Simulation summary

Within GFN1-xTB (tight binding), ordered In0.8Ga0.2N (Imm2, orthorhombic) is found to have a lowest zone-centre optic mode frequency (negative when imaginary) of 63.37 cm⁻¹.

ordered GaTe0.5S0.5 (P63mc, hexagonal) (pressure: 1 GPa) was studied in PET-OMat-S+D3(BJ) (machine-learned potential), where its lowest zone-centre optic mode frequency (negative when imaginary) equals 20.68 cm⁻¹.

Within r2SCAN+D3(BJ), InGa3Te3Se (P3m1) (-0.75% biaxial strain in the (0001) plane) is found to have a lowest zone-centre optic mode frequency (negative when imaginary) of 16.45 cm⁻¹.

ordered Ge0.6Si0.4 (R-3m, rhombohedral) was studied in GFN1-xTB (tight binding), where its lowest zone-centre optic mode frequency (negative when imaginary) equals 44.46 cm⁻¹.

Within vdW-DF2, ZnAl2GeN4 (I-42m) is found to have a lowest zone-centre optic mode frequency (negative when imaginary) of 185.2 cm⁻¹.

manganese aluminum (MnAl) (P4/mmm, tetragonal) (pressure: 10 GPa) was studied in DFT (r2SCAN) (remark: doubtful), where its lowest zone-centre optic mode frequency (negative when imaginary) equals 347.1 cm⁻¹.

SrVF6 (R-3m, rhombohedral) (biaxially strained by +2% in the (11-20) plane) was studied in DFT (PBEsol), where its lowest zone-centre optic mode frequency (negative when imaginary) equals 18.67 cm⁻¹.

A15 V3Ga (Pm-3n) (+3% biaxial strain in the (001) plane) was studied in DFT (r2SCAN), where its lowest zone-centre optic mode frequency (negative when imaginary) equals 38.48 cm⁻¹.

Within AM05, cadmium orthogermanate (Cd2GeO4) (I-42m, tetragonal) is found to have a lowest zone-centre optic mode frequency (negative when imaginary) of 82.89 cm⁻¹.

Sc2NiSb (Amm2) (on the lattice of Sc2NiAs) was studied in hybrid DFT (HSE06), where its lowest zone-centre optic mode frequency (negative when imaginary) equals 115.7 cm⁻¹.

Within PET-OMat-S (machine-learned potential), VMo3 (Fm-3m, cubic) is found to have a lowest zone-centre optic mode frequency (negative when imaginary) of 214.9 cm⁻¹.

CaZn2GaSi (I4mm, tetragonal) was studied in DFT (r2SCAN), where its lowest zone-centre optic mode frequency (negative when imaginary) equals 86.14 cm⁻¹.

Within DFT (LDA), Pb2Ge3C (Cm, monoclinic) is found to have a lowest zone-centre optic mode frequency (negative when imaginary) of 47.63 cm⁻¹.

CMn2 (P-3m1, trigonal) (lattice parameters set to CV2 values) was studied in DFT (r2SCAN), where its lowest zone-centre optic mode frequency (negative when imaginary) equals 197.4 cm⁻¹.

Ag2ScF5 (Immm, orthorhombic) (pressure: 6 GPa) was studied in r2SCAN+D3(BJ)-ATM, where its lowest zone-centre optic mode frequency (negative when imaginary) equals 75.85 cm⁻¹, its direction-averaged optical dielectric constant equals 2.975 and its direction-averaged n(0) equals 1.725.

scandium niobate (ScNbO4) (Cmc21, orthorhombic) (+2.4% (001) biaxial strain, out-of-plane dimension fixed) was studied in DFT (PBEsol), where its lowest zone-centre optic mode frequency (negative when imaginary) equals -27.49 cm⁻¹.

ordered GaP0.875As0.125 (R3m, rhombohedral) was studied in DFT (PBEsol), where its lowest zone-centre optic mode frequency (negative when imaginary) equals 38.07 cm⁻¹, its lattice thermal conductivity (κxx + κyy + κzz)/3 at room temperature equals 43.96 W/(m·K), its basal-plane (⊥ c) lattice thermal conductivity at room temperature equals 49.80 W/(m·K), its c-axis lattice thermal conductivity at room temperature equals 32.28 W/(m·K) and its mean phonon thermal conductivity κph at room temperature, excluding phonon-isotope scattering equals 46.34 W/(m·K).

Pb4CGe3 (P-4m2) (+1.5% biaxial strain in the (001) plane) was studied in MACE-MPA-0 (machine-learned potential), where its lowest zone-centre optic mode frequency (negative when imaginary) equals 31.41 cm⁻¹.

Au2ZnGa2 (P-3m1, trigonal) was studied in DFT (r2SCAN), where its lowest zone-centre optic mode frequency (negative when imaginary) equals 16.32 cm⁻¹.

Rb2LiYI6 (Fm-3m, cubic) was studied in DFT (PBEsol), where its lowest zone-centre optic mode frequency (negative when imaginary) equals -27.73 cm⁻¹.

Rh3Si (I4/mcm, tetragonal) was studied in PET-OMAD-S (machine-learned potential), where its lowest zone-centre optic mode frequency (negative when imaginary) equals 61.84 cm⁻¹.

Ca2AuO2Br (R-3m, rhombohedral) was studied in PET-MAD-S 1.6 (machine-learned potential), where its lowest zone-centre optic mode frequency (negative when imaginary) equals 73.71 cm⁻¹, its lattice thermal conductivity (κxx + κyy + κzz)/3 at room temperature equals 5.440 W/(m·K), its basal-plane (⊥ c) lattice thermal conductivity at room temperature equals 6.124 W/(m·K), its c-axis lattice thermal conductivity at room temperature equals 4.071 W/(m·K) and its mean phonon thermal conductivity κph at room temperature, excluding phonon-isotope scattering equals 5.500 W/(m·K).

Within DFT (r2SCAN), Ga3SbNAs3 (Pmm2) (on the lattice of Ga3AlNAs3) is found to have a lowest zone-centre optic mode frequency (negative when imaginary) of -68.71 cm⁻¹.

Within rigid-ion Morse (force field), Sr6ZrO8 (Fm-3m, cubic) is found to have a lowest zone-centre optic mode frequency (negative when imaginary) of 76.69 cm⁻¹.